{"formula": "Sc + Os system (two neutral atoms in free space)", "case": "lowest electronic state found, classical scattering, repulsive part of the potential, vs. center-of-mass energy", "xc": "scalar-relativistic LDA", "remark": "not checked against measurements", "momentum transfer cross-section σmt at a collision energy of 100 eV [Å²]": 3.89, "momentum transfer cross-section σmt at a collision energy of 300 eV [Å²]": 2.59, "momentum transfer cross-section σmt at a collision energy of 1000 eV [Å²]": 1.49, "momentum transfer cross-section σmt at a collision energy of 3000 eV [Å²]": 0.796}
{"formula": "Cl-terminated Ge(001)-(2×1)", "case": "reaction H2(g) + Cl* → H* + HCl(g) (exchange with a surface group; the two bonds swap partners) at a surface Sn atom next to Ge, slab model with a 2.56 nm² lateral cell", "xc": "ωB97M-V//r2SCAN+rVV10", "remark": "not checked against measurements", "precursor-state adsorption energy before reaction (negative = bound) [eV]": -0.05, "E_rxn (separated products vs. separated reactants) [eV]": 0.60, "reaction energy from separated reactants to adsorbed products, before desorption [eV]": 0.40, "desorption energy of the gaseous product [eV]": 0.20}
{"formula": "an isolated pair of neutral Ni and Se atoms", "case": "lowest electronic state found, relative to the separate atoms", "xc": "scalar-relativistic MP2", "remark": "not checked against measurements", "interatomic potential at 0.25 Å [eV]": 9768.0, "interatomic potential at 0.8 Å [eV]": 284.7, "interatomic potential at 0.9 Å [eV]": 163.1, "interatomic potential at 1 Å [eV]": 95.39, "interatomic potential at 1.1 Å [eV]": 56.72, "interatomic potential at 1.2 Å [eV]": 33.18}
{"formula": "reaction Mo(CH2CHCH2)Cp(CO)2* → Mo(CH2CHCH2)Cp(CO)* + CO* on Mo(110) precovered with 1.7 (Cp) per nm²", "case": "slab area 1.75 × 10⁻¹⁴ cm² per cell", "xc": "rev-vdW-DF2", "Mo–C distance in the transition state, breaking bond [Å]": 3.01, "TS imaginary mode frequency with a frozen slab (absolute value) [1/cm]": 83, "net Bader charge on the adsorbate in the activated complex [e]": -2.88, "ZPE correction to the forward barrier [eV]": 0.00}
{"formula": "clean Ru(0001)", "case": "reaction triazole → C2H3N3* (with its ring open; triazole = 1,2,4-triazole), 1.01 nm² of surface per supercell", "xc": "r2SCAN+rVV10", "Bader charge of the reacting Ru atom at the transition state [e]": 0.23}
{"formula": "a-SiO2 surface at a coverage of 4.1 OH/nm²", "case": "band of the bend of OH bonded to Mo and Si (one mode per cell) at the reacting site before the step O-H* + O-MoCl4* → (O)2MoCl3* + HCl (earlier: MoCl5 binds at O-H and loses Cl as HCl), computational cell 1.5 nm² in area", "xc": "GGA-PBEsol", "remark": "not checked against measurements; one small patch, and a learned potential made the glass", "IR intensity per cell from the dynamic dipole normal to the surface [km/mol]": 47}
{"formula": "β-Si3N4", "sg": "P63/m", "case": "Sb on N's site, charge -1, spin 1/2, on the N site with 3 Si at a mean 1.74 Å, about Cs symmetry, nucleus: N with 3 Si at 1.71 to 1.73 Å, 4.51 Å from the atom with the most spin, mean of 2 alike", "xc": "HSE06", "remark": "this charge is never the stable one", "isotropic ¹⁴N hfcc [MHz]": 4.90, "¹⁴N anisotropic hyperfine constant b (A∥ = a + 2b) [MHz]": 0.32, "¹⁴N nuclear quadrupole coupling constant [MHz]": -2.09, "quadrupolar asymmetry parameter ηQ": 0.24, "net unpaired spin inside the atomic Voronoi polyhedron [electrons]": 0.008, "s-projected spin magnetization within the atom's PAW sphere [electrons]": 0.002}
{"formula": "silicon", "case": "silicon-germanium pair (Si(i)–Ge(Si)), charge -1, spin 1/2, about Cs symmetry, nucleus: Si with 4 Si at 2.35 to 2.36 Å, 4.33 Å from the atom with the most spin, mean of 2 alike", "xc": "HSE06", "remark": "probably depends on the cell's size; sensitive to the k-mesh; the isotropic part lacks core polarization", "²⁹Si principal hyperfine coupling constant (smallest in magnitude) [MHz]": -86.5, "intermediate-magnitude principal value of the ²⁹Si hyperfine tensor [MHz]": -87.1, "²⁹Si A-tensor eigenvalue of greatest magnitude [MHz]": -92.7}